{"formula": "rock-salt PbSe", "case": "chlorine dopant on a selenium site", "xc": "DFT-HSE06", "nearest-neighbor Cl-Pb distance (charge state +1) [Å]": 3.19, "Cl displacement from the ideal lattice site, charge state +1 [Å]": 0.01}